Computed values

A Zr atom (bonded to 8 O at 2.00 to 2.63 Å; bonded to the added O; 3.4 Å into the monoclinic ZrO2(010) from the electrode's outer plane) at interstitial O (1.8 Å into the monoclinic ZrO2(010) from the electrode's outer plane) in a stack of monoclinic ZrO2(010) sandwiched between TiN(001) electrodes with an excess of 5.5 O atoms/nm² was studied in r2SCAN ΔSCF (remark: atoms' shifts narrowly missed their lab check; one small model of the interface; includes a wider rearrangement of the stack; the oxide's binding energies are probably too high), where its Fermi-referenced Zr 3d binding energy of the solid minus the vacuum-referenced value for ZrF4 gas equals -9.08 eV.